amorphous In-Ga oxide (In:Ga = 1:5), O atom (bonded to 3 Ga; 2.60 Å from the defect) at interstitial H (charge +1; as a hydroxyl; nearest metals Ga at 2.3 Å, In at 2.6 Å, Ga at 2.7 Å, In at 2.9 Å and In at 2.9 Å); r2SCAN (remark: such values missed their lab check; a learned potential made the glass); ¹⁷O quadrupole coupling constant (C_Q): 5.62 MHz; quadrupole asymmetry parameter η: 0.76
amorphous gallium-zinc oxide (2:1 Ga:Zn), O atom (bonded to 3 Ga; 3.08 Å from the defect) at interstitial H (charge -1; as H on metal; nearest metals Ga at 1.6 Å, Zn at 1.9 Å, Ga at 3.0 Å, Ga at 3.3 Å and Ga at 3.6 Å); HSE06 on r²SCAN geometries (remark: such values missed their lab check; a learned potential made the glass; usually not the lowest form at this charge; includes a lasting rearrangement of the glass); ¹⁷O quadrupole coupling constant (C_Q): 6.98 MHz
amorphous In-Ga-Zn oxide (In:Ga:Zn = 1:4:1), O atom (bonded to 1 In and 2 Ga; to 1 In and 3 Ga without the defect; 2.04 Å from the defect) at an O vacancy holding two H (charge +2; as one H on metal and a hydroxyl; the missing O was bonded to 1 In, 1 Ga and 2 Zn; nearest metals Zn at 1.9 Å, Zn at 2.0 Å, Ga at 2.2 Å, In at 2.4 Å and Ga at 3.5 Å); LAK on r²SCAN geometries (remark: such values missed their lab check; a learned potential made the glass; the structure isn't a minimum in HSE06); ¹⁷O quadrupole coupling constant (C_Q): 5.18 MHz
amorphous indium-zinc oxide (2:1 In:Zn), O atom (bonded to 3 In and 1 Zn; 3.19 Å from the defect) at an O vacancy holding one H (charge -1; as H on metal; the missing O was bonded to 3 In; nearest metals In at 1.7 Å, In at 1.9 Å, In at 2.2 Å, In at 3.3 Å and In at 3.7 Å); r2SCAN (remark: such values missed their lab check; a learned potential made the glass; it may ionize in a larger cell; metals trap two of the electrons, and in HSE06 such forms are almost never as stable as charge +1; the sign means little, as η is near 1); ¹⁷O quadrupole coupling constant (C_Q): -2.37 MHz; quadrupole asymmetry parameter η: 0.95
amorphous indium gallium zinc oxide with an atomic ratio of In:Ga:Zn = 4:1:1, O atom (bonded to 2 In, 1 Ga and 1 Zn; 3.93 Å from the defect) at interstitial H (charge +1; as a hydroxyl; nearest metals In at 2.5 Å, Zn at 2.5 Å, In at 2.6 Å, In at 2.8 Å and In at 3.0 Å); HSE06 on r²SCAN geometries (remark: such values missed their lab check; a learned potential made the glass); ¹⁷O quadrupole coupling constant (C_Q): 2.46 MHz
amorphous In-Ga oxide (In:Ga = 1:2), O atom (bonded to 1 In and 2 Ga at 1.87 to 2.16 Å), defect-free, quenched sample 8; HSE06 on r²SCAN geometries (remark: such values missed their lab check; a learned potential made the glass); ¹⁷O quadrupole coupling constant (C_Q): 5.14 MHz
amorphous InGaZnO4, O atom (bonded to 1 In, 2 Ga and 1 Zn; 2.59 Å from the defect) at an O vacancy holding one H (charge -1; as H on metal; the missing O was bonded to 2 Ga and 1 Zn; nearest metals Ga at 1.5 Å, Ga at 1.5 Å, Zn at 2.0 Å, Zn at 3.8 Å and In at 3.8 Å); LAK on r²SCAN geometries (remark: such values missed their lab check; a learned potential made the glass; metals trap two of the electrons, and in HSE06 such forms are almost never as stable as charge +1); ¹⁷O quadrupole coupling constant (C_Q): 3.65 MHz
amorphous indium gallium zinc oxide with an atomic ratio of In:Ga:Zn = 1:1:4, O atom (bonded to 1 In, 1 Ga and 1 Zn; 2.79 Å from the defect) at interstitial H (charge -1; as a hydroxyl; nearest metals Ga at 2.5 Å, Zn at 2.6 Å, Zn at 2.6 Å, Zn at 2.9 Å and Ga at 2.9 Å); LAK on r²SCAN geometries (remark: such values missed their lab check; a learned potential made the glass; it may ionize in a larger cell; metals trap two of the electrons, and in HSE06 such forms are almost never as stable as charge +1; the sign means little, as η is near 1); ¹⁷O quadrupole coupling constant (C_Q): 3.20 MHz
amorphous gallium-zinc oxide (5:1 Ga:Zn), O atom (neighbours Ga at 1.86 Å (which has 4 O), Ga at 1.90 Å (5 O), Ga at 2.13 Å (5 O), Zn at 2.15 Å (3 O); 3.45 Å from the defect) at an O vacancy (charge 0; the missing O was bonded to 2 Ga and 1 Zn; nearest metals Zn at 1.6 Å, Ga at 1.7 Å, Ga at 1.7 Å, Ga at 3.2 Å and Ga at 3.7 Å); HSE06 on r²SCAN geometries (remark: such values missed their lab check; a learned potential made the glass); ¹⁷O quadrupole coupling constant (C_Q): -1.99 MHz; quadrupole asymmetry parameter η: 0.57
amorphous Ga-Zn oxide (Ga:Zn = 1:5), O atom (bonded to 2 Ga and 1 Zn; 2.82 Å from the defect) at an O vacancy holding one H (charge +1; as H on metal; the missing O was bonded to 1 Ga and 3 Zn; nearest metals Ga at 1.8 Å, Zn at 2.1 Å, Zn at 2.6 Å, Zn at 2.8 Å and Ga at 3.2 Å); HSE06 on r²SCAN geometries (remark: such values missed their lab check; a learned potential made the glass); ¹⁷O quadrupole coupling constant (C_Q): 5.22 MHz
amorphous In-Ga oxide (In:Ga = 1:1), O atom (bonded to 3 In and 1 Ga at 2.09 to 2.51 Å), defect-free, quenched sample 8; r2SCAN (remark: such values missed their lab check; a learned potential made the glass); ¹⁷O quadrupole coupling constant (C_Q): -3.62 MHz; quadrupole asymmetry parameter η: 0.24
amorphous indium-zinc oxide (1:5 In:Zn), O atom (bonded to 4 Zn at 1.92 to 2.03 Å), undefected host, quenched structure no. 5; HSE06 on r²SCAN geometries (remark: such values missed their lab check; a learned potential made the glass); ¹⁷O quadrupole coupling constant (C_Q): 1.09 MHz
amorphous In-Ga-Zn oxide (In:Ga:Zn = 1:2:1), O atom (bonded to 2 Ga and 1 Zn at 1.83 to 1.94 Å), defect-free, quenched sample 8; r2SCAN (remark: such values missed their lab check; a learned potential made the glass); ¹⁷O quadrupole coupling constant (C_Q): 5.27 MHz; quadrupole asymmetry parameter η: 0.16
amorphous indium gallium zinc oxide with an atomic ratio of In:Ga:Zn = 1:3:6, O atom (bonded to 2 Ga and 1 Zn; 3.02 Å from the defect) at an O vacancy with one H 2.3 Å away (charge -1; as H on metal; the missing O was bonded to 1 Ga and 3 Zn; the metals nearest to the vacant site are Ga at 1.5 Å, Zn at 1.7 Å, Zn at 1.7 Å, Zn at 2.6 Å and In at 3.4 Å); r2SCAN (remark: such values missed their lab check; a learned potential made the glass; metals trap two of the electrons, and in HSE06 such forms are almost never as stable as charge +1); ¹⁷O quadrupole coupling constant (C_Q): 4.62 MHz; quadrupole asymmetry parameter η: 0.48
amorphous In-Ga oxide (In:Ga = 3:1), O atom (bonded to 3 In at 2.09 to 2.23 Å), defect-free, quenched sample 5; r2SCAN (remark: such values missed their lab check; a learned potential made the glass); ¹⁷O quadrupole coupling constant (C_Q): 1.78 MHz; quadrupole asymmetry parameter η: 0.70
amorphous gallium-zinc oxide (1:2 Ga:Zn), O atom (bonded to 4 Zn at 1.89 to 2.12 Å), undefected host, quenched structure no. 4; r2SCAN (remark: such values missed their lab check; a learned potential made the glass; the sign means little, as η is near 1); ¹⁷O quadrupole coupling constant (C_Q): 2.15 MHz; quadrupole asymmetry parameter η: 0.92
amorphous Ga2O3, O atom (bonded to 3 Ga; 3.52 Å from the defect) at interstitial H (charge -1; as a hydroxyl; nearest metals Ga at 2.4 Å, Ga at 2.5 Å, Ga at 2.8 Å, Ga at 3.0 Å and Ga at 3.0 Å); LAK on r²SCAN geometries (remark: such values missed their lab check; a learned potential made the glass; metals trap two of the electrons; includes a lasting rearrangement of the glass; the sign means little, as η is near 1); ¹⁷O quadrupole coupling constant (C_Q): 4.54 MHz
amorphous indium-zinc oxide (5:1 In:Zn), O atom (of a hydroxyl; neighbours Zn at 1.91 Å (which has 5 O), In at 2.10 Å (5 O); H at 1.005 Å; 1.0 Å from the defect) at interstitial H (charge -1; as a hydroxyl; nearest metals Zn at 2.3 Å, Zn at 2.6 Å, In at 2.7 Å, In at 2.7 Å and In at 3.0 Å); r2SCAN (remark: such values missed their lab check; a learned potential made the glass; it may ionize in a larger cell; metals trap two of the electrons, and in HSE06 such forms are almost never as stable as charge +1; includes a lasting rearrangement of the glass; the sign means little, as η is near 1); ¹⁷O quadrupole coupling constant (C_Q): -4.76 MHz; quadrupole asymmetry parameter η: 0.89
amorphous indium gallium zinc oxide with an atomic ratio of In:Ga:Zn = 5:1:6, O atom (bonded to 3 In; 2.71 Å from the defect) at an O vacancy holding one H (charge +1; as H on metal; the missing O was bonded to 3 In; nearest metals In at 2.1 Å, In at 2.3 Å, In at 2.5 Å, Zn at 3.4 Å and In at 3.5 Å); r2SCAN (remark: such values missed their lab check; a learned potential made the glass); ¹⁷O quadrupole coupling constant (C_Q): 3.02 MHz; quadrupole asymmetry parameter η: 0.86
amorphous In-Ga-Zn oxide (In:Ga:Zn = 2:1:3), O atom (bonded to 3 In and 1 Zn; 3.16 Å from the defect) at interstitial H (charge +1; as a hydroxyl; nearest metals Zn at 2.4 Å, Zn at 2.4 Å, In at 2.5 Å, In at 2.6 Å and In at 2.7 Å); HSE06 on r²SCAN geometries (remark: such values missed their lab check; a learned potential made the glass); ¹⁷O quadrupole coupling constant (C_Q): 2.66 MHz
amorphous In-Ga-Zn oxide (In:Ga:Zn = 5:1:3), O atom (bonded to 4 In at 2.11 to 2.14 Å), defect-free, quenched sample 6; r2SCAN (remark: such values missed their lab check; a learned potential made the glass); ¹⁷O quadrupole coupling constant (C_Q): 1.76 MHz; quadrupole asymmetry parameter η: 0.62
amorphous indium-gallium oxide (2:1 In:Ga), O atom (bonded to 1 In and 3 Ga; to 1 In and 2 Ga without the defect; 3.31 Å from the defect) at an O vacancy (charge +2; the missing O was bonded to 2 In and 1 Ga; nearest metals Ga at 2.6 Å, In at 2.6 Å, In at 2.8 Å, In at 3.2 Å and In at 3.4 Å); LAK on r²SCAN geometries (remark: such values missed their lab check; a learned potential made the glass; includes a lasting rearrangement of the glass); ¹⁷O quadrupole coupling constant (C_Q): -2.97 MHz
amorphous indium gallium zinc oxide with an atomic ratio of In:Ga:Zn = 10:1:1, O atom (bonded to 4 In; 3.43 Å from the defect) at an O vacancy (charge +2; the missing O was bonded to 3 In; nearest metals In at 1.8 Å, In at 2.4 Å, In at 2.5 Å, In at 3.2 Å and In at 3.3 Å); HSE06 on r²SCAN geometries (remark: such values missed their lab check; a learned potential made the glass); ¹⁷O quadrupole coupling constant (C_Q): -2.25 MHz
amorphous indium gallium zinc oxide with an atomic ratio of In:Ga:Zn = 1:1:2, O atom (bonded to 1 In and 2 Zn; 1.67 Å from the defect) at interstitial H (charge -1; as a hydroxyl; nearest metals Zn at 2.4 Å, Zn at 2.5 Å, Zn at 2.6 Å, Zn at 2.7 Å and In at 2.8 Å); HSE06 on r²SCAN geometries (remark: such values missed their lab check; a learned potential made the glass; it may ionize in a larger cell; metals trap two of the electrons, and in HSE06 such forms are almost never as stable as charge +1); ¹⁷O quadrupole coupling constant (C_Q): 3.34 MHz